Computed values

We ran r2SCAN+U on RbMn3O8 (C2/m, No. 12) and found that its formation energy from the elements is -1.45 eV/atom.
We ran r2SCAN+rVV10 on InSiSe3 (C2/m, No. 12) and found that its formation energy from the elements is -0.51 eV/atom.
When RbNa2NpI6 (R3, No. 146) is calculated with r2SCAN+rVV10, the formation energy from the elements is -1.46 eV/atom.
When RbYSe4 (P4/nbm, No. 125) is calculated with r2SCAN+rVV10, the formation energy from the elements is -1.37 eV/atom.
We ran r2SCAN+U on CuCoF5 (Immm, No. 71) and found that its formation energy from the elements is -1.92 eV/atom.
We ran r²SCAN on LaRh2SbP (P4/nmm, No. 129) and found that its formation energy from the elements is -1.13 eV/atom.
When SrZn3Al2 (P6/mmm, No. 191) is calculated with r²SCAN, the formation energy from the elements is -0.19 eV/atom.
We ran r2SCAN+rVV10 on Rb2AgPBr6 (Fm-3m, No. 225) and found that its formation energy from the elements is -1.03 eV/atom.
When La3Mg3Ir2Pt (P-62m) is calculated with r²SCAN, the formation energy from the elements is -0.77 eV/atom.
We ran r2SCAN+rVV10 on FrLiSe (P4/nmm, No. 129) and found that its formation energy from the elements is -1.35 eV/atom.
When BaMg2In3 (P63/mmc, No. 194) is calculated with r²SCAN, the formation energy from the elements is -0.30 eV/atom.
When C17H15NO4S (P-1, No. 2) is calculated with r2SCAN+rVV10, the formation energy from the elements is -0.19 eV/atom.
We ran r2SCAN+rVV10 on K3AlTe3 (P21/c, No. 14) and found that its formation energy from the elements is -1.11 eV/atom.
When VCo3Ni4 (I4/mmm, No. 139) is calculated with r²SCAN, the formation energy from the elements is -0.06 eV/atom.
We ran r²SCAN on Eu3Si2S8 (R-3c, No. 167) and found that its formation energy from the elements is -1.58 eV/atom.
We ran r2SCAN+rVV10 on RbMnThS3 (Cmcm, No. 63) and found that its formation energy from the elements is -1.69 eV/atom.
When Ba4AlAs4 (P42/nmc) is calculated with r2SCAN+rVV10, the formation energy from the elements is -1.22 eV/atom.
When NiSiF6·6H2O (R-3, No. 148) is calculated with r2SCAN+U+rVV10, the formation energy from the elements is -1.72 eV/atom.
We ran r²SCAN on BaSrPbO4 (Cmcm, No. 63) and found that its formation energy from the elements is -2.19 eV/atom.
When RbY2AgSe4 (Cmcm, No. 63) is calculated with r2SCAN+rVV10, the formation energy from the elements is -1.72 eV/atom.
When Ce4AuN4Br3 (Amm2, No. 38) is calculated with r²SCAN, the formation energy from the elements is -1.73 eV/atom.
When C6H4Ag2N8 (Pna21, No. 33) is calculated with r2SCAN+rVV10, the formation energy from the elements is 0.23 eV/atom.
When Sc2Co5InSi2 (P4/mbm) is calculated with r²SCAN, the formation energy from the elements is -0.40 eV/atom.
When C18H14BrN3O2S (P-1, No. 2) is calculated with r2SCAN+rVV10, the formation energy from the elements is -0.05 eV/atom.